compound, case, theory, elastic strain energy [meV atom⁻¹], direction-averaged in-plane stress σip (positive for tension) [GPa]
half-Heusler TiCoSb, "+2.4% biaxial strain in the (001) plane, other dimensions held", r2SCAN, 20.88, 7.942